{"compound": "HfO2(001) (monoclinic, clean surface)", "system": "surface Hf atom (bonded to 5 O, and to Cl of the adsorbate; 0.9 Å below the adsorbate-free surface's top heavy atom) beside intact adsorbed Si2Cl6, areal coverage of 0.95 per square nanometer", "method": "r2SCAN+rVV10", "remark": "the surface is metastable, as it has a lower form; at best metastable, as a reacted form is lower", "min. Hf-O bond distance [Å]": 1.98, "length of the longest hafnium–oxygen bond [Å]": 2.38, "Hf(surface)-Cl(adsorbate) bond distance [Å]": 2.60}